Calculations on one F atom on suspended graphene containing a double vacancy with its 4 rim C atoms replaced by O with r2SCAN+rVV10 (remark: not checked against measurements; roughly relaxed, and needn't be a minimum or a saddle) yield an energy relative to the free atom (held at the neck of the widest channel) of 1.64 eV.

Calculations on the reaction Si2Cl6* → 2 SiCl3* on Si-terminated PtSi(011) (axes b < a < c) precovered with 17.7 Pt per nm² (1.58 nm² surface supercell) with harmonic transition-state theory on optB88-vdW//rev-vdW-DF2 (remark: the same calculation in rev-vdW-DF2 missed its lab check on clean surfaces' barriers; a lower path, on which other bonds change too, may exist; only an estimate, as no saddle converged; may be too fast, as any rise to the separated fragments isn't counted) yield a log10 of the forward rate constant in s⁻¹ (200 °C) of 7.3, a log10 of the forward rate constant in s⁻¹ (300 °C) of 8.3, a log10 of the forward rate constant in s⁻¹ (400 °C) of 9.0 and a log10 of the reaction probability per collision from the gas (300 °C) of -1.0.

With r2SCAN meta-GGA, we obtain for a Zn atom (bonded to 4 O; 2.04 Å from the defect) at an O vacancy holding two H (charge +2; as one H on metal and a hydroxyl; the missing O was bonded to 4 Zn; nearest metals Zn at 1.9 Å, Zn at 1.9 Å, Zn at 2.0 Å, Zn at 2.0 Å and Ga at 3.6 Å) in amorphous multicomponent oxide with In, Ga and Zn cations in a mole ratio of 5:1:6 (remark: such values missed their lab check; a learned potential made the glass) a quadrupole coupling C_Q of ⁶⁷Zn of 37.2 MHz and a field-gradient asymmetry η of 0.30.

Calculations on Sn_4 on clean RuO2(110) (lowest-energy 3D or upright configuration) with DFT (PBEsol) (remark: the slab's magnetism may be an artefact; the heaped form may be barely stable, or a saddle) yield a shortest Sn-Sn distance within the cluster of 2.85 Å, a shortest distance to a surface O atom of 2.09 Å, a net Bader charge on the cluster of 2.51 e, a net Hirshfeld spin moment on the cluster of 0.0 μB and an adhesion energy against the free cluster frozen in this shape (positive if bound) of 5.88 eV.

With PBEsol on HSE06 geometries, we obtain for a C vacancy (charge +2; 3.7 Å into the 4H-SiC from the interface; nearest its centre are Si at 2.0 Å, Si at 2.0 Å and Si at 2.0 Å) in a stack of SiO2/4H-SiC(1-100) (remark: atoms' shifts narrowly missed their lab check; one small model of the interface) an initial-state Si 2p binding-energy shift caused by the defect (mean over 2 atoms 2.0 Å from the defect's centre, the lower in value of 2 sorts there) of 1.40 eV, an initial-state Si 2p binding-energy shift caused by the defect (one atom 2.0 Å from the defect's centre, the higher in value of 2 sorts there) of 1.49 eV, an initial-state Si 2p binding-energy shift caused by the defect (one atom 2.1 Å from the defect's centre) of 1.58 eV, an initial-state C 1s binding-energy shift caused by the defect (one atom 3.0 Å from the defect's centre) of 1.13 eV, an initial-state C 1s binding-energy shift caused by the defect (mean over 3 atoms 3.1 Å from the defect's centre, the 3rd highest in value of 3 sorts there) of 1.03 eV and an initial-state C 1s binding-energy shift caused by the defect (mean over 6 atoms 3.1 Å from the defect's centre, the 2nd highest in value of 3 sorts there) of 1.09 eV.

With PBEsol on rescaled r2SCAN geometries, we obtain for a free-standing 0.85 nm thick (100) film of Mo2N (I41/amd) (4 atomic layers) (remark: this method missed its lab check on elements' work functions) a work function of 4.09 eV.

Calculations on the reaction CoCl2* → CoCl* + Cl* on Al/Co-terminated CoAl(110) precovered with 14.3 Al per nm² (0.91 nm² cell) with r2SCAN+rVV10//rev-vdW-DF2 (remark: the same calculation in rev-vdW-DF2 missed its lab check on clean surfaces' barriers; an adsorbed state may be short-lived; it may split as it lands; the slab's lower magnetic state isn't used; may be off by tenths of an eV, from the treatment of spin) yield an activation barrier from the adsorbed reactant of 0.46 eV.

With r2SCAN meta-GGA, we obtain for a Zn atom (bonded to 4 O; 3.59 Å from the defect) at an O vacancy holding two H (charge +2; as one H on metal and a hydroxyl; the missing O was bonded to 2 In and 1 Zn; nearest metals Zn at 1.9 Å, In at 2.0 Å, In at 2.0 Å, In at 3.2 Å and Zn at 3.9 Å) in amorphous In-Zn oxide (In:Zn = 1:2) (remark: not checked against measurements; a learned potential made the glass; without the cell's charged background, about 0.2 eV higher per unit of positive charge; with the core hole its sign may differ) an initial-state Zn 1s binding-energy shift (relative to its element's mean in the defect-free film) of 0.31 eV and an initial-state Zn 1s binding-energy shift (relative to the same atom without the defect) of 0.28 eV.